With r²SCAN, we obtain for B2 HfRu [Pm-3m] a density ρ of 13.77 g/cm^3, an energy relative to competing phases of -289 meV atom⁻¹, an atomization energy per atom of 7.19 eV per atom and a DOS(E$_F$) of 0.17 per eV per atom.
Calculations on La3InO6 [Cmc21] with strained cells' levels (r2SCAN, without spin-orbit coupling) yield a conduction-band deformation potential of 0.8 eV.
With r²SCAN, we obtain for Zr5Sn3P [P63/mcm] a bulk modulus of 117 GPa.
With r2SCAN+U, we obtain for triclinic CrVMoO$_7$ [P$\bar{1}$] a frequency of the softest optical mode at the Brillouin-zone center of 63 cm^-1.
With HSE06, we obtain for rhombohedral Sr$_2$Hf$_7$O$_{16}$ [R$\bar{3}$] a ΔH$_f$ of -3.57 eV per atom.
Calculations on 3C-SiC [F-43m] with MPB, on r2SCAN with the gap of HSE06 yield a minimum pitch between two waveguides at 1550 nm of 1651 nm.
Calculations on monoclinic NbMoS$_4$ [Pm] with r²SCAN yield a phonon-limited resistivity along the most conductive direction at 300 K of 109.30 μΩ cm.
With r2SCAN+U, we obtain for monoclinic VSbO$_5$ [C2/c] a modulus of rigidity of 41 GPa and a modulus of elasticity of 99 GPa.